Calculated properties

Hf3C2 (P-3m1), cell parameters taken from Sc3C2; DFT (PBEsol); mean density of states in a window of roughly ±0.2 eV centred on E_F: 0.595 states/eV per atom
SrNiCuSi (R3m), on the lattice of SrNiCuGa; SCAN; mean density of states in a window of roughly ±0.2 eV centred on E_F: 0.465 states/eV per atom; average electron speed at the Fermi level: 5.479 10⁵ m/s
ZrTaIr2 (Pm); r2SCAN meta-GGA; mean density of states in a window of roughly ±0.2 eV centred on E_F: 0.542 states/eV per atom; average electron speed at the Fermi level: 4.199 10⁵ m/s; directionally averaged bare plasma frequency: 4.386 eV; orientationally averaged ρλ figure of merit: 13.15 10⁻¹⁶ Ω m²
Y3Sb2Te (P-3m1); DFT-LDA; mean density of states in a window of roughly ±0.2 eV centred on E_F: 0.297 states/eV per atom
Nb3HfCN3 (I4mm); r2SCAN+D3(BJ); mean density of states in a window of roughly ±0.2 eV centred on E_F: 0.451 states/eV per atom
Pb2Hg2S3Se (R-3m); r2SCAN meta-GGA; mean density of states in a window of roughly ±0.2 eV centred on E_F: 0.053 states/eV per atom
TiTa2Mn3 (P4/mmm); HSE06 hybrid DFT; mean density of states in a window of roughly ±0.2 eV centred on E_F: 0.268 states/eV per atom; largest atomic spin magnetic moment: 0.001 μ_B
Zr4Nb3 (I4/mmm), cell parameters taken from Ta4Nb3; r2SCAN+SOC; mean density of states in a window of roughly ±0.2 eV centred on E_F: 1.593 states/eV per atom